Computed values

Compound	Case	Functional	d(N–Si) at the transition state for the bond being cleaved [Å]	TS imaginary mode frequency with a frozen slab (absolute value) [cm-1]	net charge on the adsorbate at the saddle point (Bader partitioning) [e]	Zero-point energy correction to the forward activation energy [eV]
the reaction SiCl2N(CH3)2* → N(CH3)2* + SiCl2* on Mo/Si-terminated tetragonal MoSi2(110)	-	rev-vdW-DF2	2.79	249	-0.56	-0.04
reaction SiH3N(CH3)2* → N(CH3)2* + SiH3* on Ni-terminated δ-Ni2Si(100) (axes b < a < c) precovered with 2.9 PF3 per nm²	supercell area of 1.05 nm²	rev-vdW-DF2	2.16	192	-0.07	0.02